Simulation summary

With rVV10, we obtain for monoclinic BiC₂O₃ [C2/m] (remark: doubtful) a me* of 1.87 m_0.

Calculations on orthorhombic S₄TeZn₅ [Imm2] with r²SCAN yield a me* of 0.18 m_0.

Calculations on Al2SiGeTe6 [Cm] with r²SCAN yield a me* of 0.44 m_0.

With rVV10, we obtain for TeAsI [P63mc] a me* of 0.69 m_0.

With r²SCAN, we obtain for orthorhombic CdHg₂S₆Zn₃ [Pmm2] a me* of 0.13 m_0.

Calculations on orthorhombic AlAsGa₄Sb₄ [Imm2] with r2SCAN+SOC (remark: doubtful) yield a me* of 0.15 m_0.

Calculations on monoclinic gallium orthovanadate (GaVO₄) [C2/m] with r²SCAN (remark: doubtful) yield a me* of 1.93 m_0.

Calculations on HfSiGe2O8 [Cmm2] with LDA yield a me* of 0.36 m_0.